DFT results

amorphous Al2O3 surface bearing 7.2 OH groups per nm², MoO2Cl2 adsorbed on a full inhibitor layer of hexanethiol (bound by HexSH + OH* → C6H13S* + H2O; 4.5 per nm²), less one molecule per cell,, supercell area 1.11 nm², p_gas = 10 Pa; transition-state theory on rev-vdW-DF2//r2SCAN+rVV10 (remark: not checked against measurements; one patch of a glass that a learned potential made; the slab has a lower form; with estimated vibrations); log₁₀ of the equilibrium fractional surface coverage of the undissociated molecule at 400 °C, reactions excluded: -10.4
bare Mo(110), tricarbonyl(cycloheptatriene)molybdenum adsorbed on a full inhibitor layer of bis(dimethylamino)dimethylsilane (bound by SiMe2(NMe2)2 → SiC6H17N2* + ½ H2; 2.0 per nm²), less one molecule per cell,, 1.54 nm² cell, gas at 10 Pa; transition-state theory on optB88-vdW//r2SCAN+rVV10 (remark: not checked against measurements; the adsorbed molecule has taken so much charge that it has all but reacted; with estimated vibrations); log₁₀ of the equilibrium fractional surface coverage of the undissociated molecule at 250 °C, reactions excluded: 0.0
bare W(110), tetrakis(ethylmethylamido)hafnium adsorbed on a full inhibitor layer of acetic acid (bound by AcOH → C2H3O2* + ½ H2; 7.4 per nm²), 1.48 nm² cell, gas at 10 Pa; transition-state theory on r2SCAN+rVV10 (remark: not checked against measurements; with estimated vibrations); log₁₀ of the equilibrium fractional surface coverage of the undissociated molecule at 250 °C, reactions excluded: -10.9
β-Si3N4(0001) slab carrying 6.0 OH and 6.0 NH surface groups per nm², tetrakis(dimethylamido)hafnium adsorbed on a full inhibitor layer of bis(dimethylamino)dimethylsilane (bound by SiMe2(NMe2)2 + H* → SiC4H12N* + C2H7N; 2.0 per nm²), less one molecule per cell,, supercell area 1.50 nm², p_gas = 10 Pa; transition-state theory on optB88-vdW//r2SCAN+rVV10 (remark: not checked against measurements; the slab has a lower form; with estimated vibrations); log₁₀ of the equilibrium fractional surface coverage of the undissociated molecule at 250 °C, reactions excluded: -2.3
bare Cu(111), tetrakis(dimethylamido)titanium adsorbed, 0.88 nm² cell, gas at 10 Pa; transition-state theory on rev-vdW-DF2//r2SCAN+rVV10 (remark: this method missed its lab check on desorption; crowded by its periodic images); log₁₀ of the equilibrium fractional surface coverage of the undissociated molecule at 250 °C, reactions excluded: -8.9
amorphous SiO2 surface bearing 4.1 OH groups per nm², dichlorobis(cyclopentadienyl)hafnium adsorbed on a full inhibitor layer of acetic acid (bound by AcOH + OH* → C2H3O2* + H2O; 3.4 per nm²), supercell area 1.45 nm², p_gas = 10 Pa; transition-state theory on HSE06-D3(BJ)//r2SCAN+rVV10 (remark: not checked against measurements; one patch of a glass that a learned potential made; the slab has a lower form; with estimated vibrations); log₁₀ of the equilibrium fractional surface coverage of the undissociated molecule at 250 °C, reactions excluded: -4.9
bare Pt(111) slab, MoO2Cl2 adsorbed on a full inhibitor layer of (dimethylamino)trimethylsilane (bound by SiMe3(NMe2) → SiC5H14N* + ½ H2; 1.8 per nm²), less one molecule per cell,, supercell area 1.67 nm², p_gas = 10 Pa; transition-state theory on optB88-vdW//r2SCAN+rVV10 (remark: not checked against measurements; with estimated vibrations); log₁₀ of the equilibrium fractional surface coverage of the undissociated molecule at 400 °C, reactions excluded: -5.0
bare Co(0001) slab, bis(ethylcyclopentadienyl)ruthenium adsorbed on a full inhibitor layer of 3-hexyne (bound by hexyne → C6H9* + ½ H2; 3.4 per nm²), less one molecule per cell,, supercell area 1.47 nm², p_gas = 10 Pa; transition-state theory on r2SCAN+rVV10 (remark: not checked against measurements; with estimated vibrations); log₁₀ of the equilibrium fractional surface coverage of the undissociated molecule at 250 °C, reactions excluded: -7.3
TiN(111) with θ(O) = 1 at the next N sites and θ(H) = 1/3 on top of the O, bis(cyclopentadienyl)dimethylhafnium adsorbed, supercell area 0.93 nm², p_gas = 10 Pa; transition-state theory on r2SCAN+rVV10 (remark: not checked against measurements); log₁₀ of the equilibrium fractional surface coverage of the undissociated molecule at 250 °C, reactions excluded: -5.4
bare Ru(0001), HfCl4 adsorbed on a full inhibitor layer of aniline (bound by aniline → C6H6N* + ½ H2; 1.9 per nm²), 1.57 nm² cell, gas at 10 Pa; transition-state theory on r2SCAN+rVV10 (remark: not checked against measurements; with estimated vibrations); log₁₀ of the equilibrium fractional surface coverage of the undissociated molecule at 250 °C, reactions excluded: 0.0
amorphous HfO2 with 6.7 OH per nm², bis(ethylcyclopentadienyl)ruthenium adsorbed on a full inhibitor layer of butylphosphonic acid (bound by BuPO3H2 + OH* → PC4H10O3* + H2O; 3.3 per nm²), 1.19 nm² cell, gas at 10 Pa; transition-state theory on rev-vdW-DF2//r2SCAN+rVV10 (remark: not checked against measurements; one patch of a glass that a learned potential made; with estimated vibrations); log₁₀ of the equilibrium fractional surface coverage of the undissociated molecule at 250 °C, reactions excluded: -8.4
amorphous Ta2O5 with 4.7 OH per nm², (cyclopentadienyl)trimethoxohafnium adsorbed, 1.27 nm² cell, gas at 10 Pa; transition-state theory on optB88-vdW//r2SCAN+rVV10 (remark: not checked against measurements; includes a rearrangement of the surface; one patch of a glass that a learned potential made; the slab has a lower form); log₁₀ of the equilibrium fractional surface coverage of the undissociated molecule at 250 °C, reactions excluded: -0.9
hydroxylated monoclinic ZrO2(-111), with 4.5 bridging OH per nm², carrying the product of MoCl5 → MoCl4* + Cl*, H2 adsorbed, supercell area 1.33 nm², p_gas = 10 Pa; transition-state theory on optB88-vdW//r2SCAN+rVV10 (remark: not checked against measurements; the precursor's own reaction is doubtful; the reference surface relaxed to a lower form); log₁₀ of the equilibrium fractional surface coverage of the undissociated molecule at 250 °C, reactions excluded: -7.8
amorphous TiO2 with 4.1 OH per nm², HfCl4 adsorbed on a full inhibitor layer of acetylacetone (enol) (bound by Hacac + OH* → C5H7O2* + H2O; 2.0 per nm²), 1.46 nm² cell, gas at 10 Pa; transition-state theory on ωB97M-V//r2SCAN+rVV10 (remark: not checked against measurements; one patch of a glass that a learned potential made; with estimated vibrations); log₁₀ of the equilibrium fractional surface coverage of the undissociated molecule at 250 °C, reactions excluded: 0.0